Calculated properties

Within HSE06-D3(BJ)//r²SCAN+rVV10 with a CCSD(T) cluster correction, the etch step (*O)3Si(NH2) + H2O(g) → (*O)3Si(OH) + NH3(g) (H2O replacing NH2) on OH-terminated SiO₂(101) (α-cristobalite, single silanols, 4.9 OH nm⁻²) (1.63 nm² cell) (remark: not checked against measurements) is found to have a reactant adsorption energy (negative if bound) of -0.68 eV, a reaction energy from separated reactants to separated products of -0.31 eV, a ΔE (separated reactants → adsorbed products) of -0.55 eV and a desorption energy of the gas-phase product of 0.24 eV.
The reaction Si3H8(g) + H* → SiH3* + Si2H6(g) (exchange with a surface group; the molecule's Si atom gives one of its own H atoms to the leaving group, and takes the surface's) at a surface Si atom on H-terminated Si(001)-(2×1) under +3.0% in-plane strain (2.51 nm² cell) was studied in RPBE//r²SCAN+rVV10 (remark: not checked against measurements), where its adsorption energy before reaction (negative if bound) equals 0.41 eV, its reaction energy from separated reactants to separated products equals -0.08 eV, its ΔE_rxn from the separated reactants to the adsorbed products, prior to desorption equals 0.18 eV and its E_des of the gaseous product equals -0.26 eV.
Within rev-vdW-DF2//r²SCAN+rVV10, the reaction SiH3Cl(g) → SiH3* + Cl* (dissociative adsorption) at the two atoms of one dimer (bare Ge and bare Ge) on otherwise H-terminated Si(001)-(2×1) (2.36 nm² cell) (remark: not checked against measurements) is found to have an adsorption energy before reaction (negative if bound) of -0.40 eV and an energy of the product relative to the separated reactants of -1.47 eV.